DFT results

We ran r2SCAN+rVV10 on a loss peak (mostly the O-H stretch of weakly hydrogen-bonded OH bonded to Si; the lower in wavenumber of 2 such) in the infrared difference spectrum (after less before, reacting groups only, field normal to the surface, 20 cm-1 line width) of the step O-H* + Hf(OEt)4 → O-Hf(OEt)3* + EtOH on low-cristobalite SiO2(101) (single-silanol coverage: 4.9 nm⁻²) (1.6 nm² cell) (remark: not checked against measurements; the product may have lower forms) and found that its equivalent single-line IR intensity of the bleach (peak-height basis, per cell) is 16 km/mol.